Computed values

B3LYP-D4/C-PCM with no outer waters run on aqueous [Mn(C6H4O2)2(H2O)]²⁻ ion, distorted trigonal bipyramidal, sextet, ligand bound by 4 phenolic O; ligand, in any protonation state: catecholate finished: highest harmonic wavenumber = 3809 cm-1
B3LYP-D4/C-PCM with no outer waters run on aqueous [Mo(H3SiO4)(H2O)5]²⁺, octahedral, quartet, ligand bound by 1 O, protonated at O ×3; ligand, in any protonation state: silicate finished: highest harmonic wavenumber = 3808 cm-1
B3LYP-D4/C-PCM with no outer waters run on [Zr(C2H3O2)2(H2O)4]²⁺ complex in water, dodecahedral, singlet, ligand bound by 4 carboxyl O; ligand, in any protonation state: acetate finished: highest harmonic wavenumber = 3811 cm-1
B3LYP-D4/C-PCM with no outer waters run on [AuBr(H2O)]⁰(aq), linear complex, total spin 0 finished: highest harmonic wavenumber = 3787 cm-1
B3LYP-D4/C-PCM with no outer waters run on [TiCl(OH)2(H2O)3]⁰(aq), oct., spin mult. 2 finished: highest harmonic wavenumber = 3824 cm-1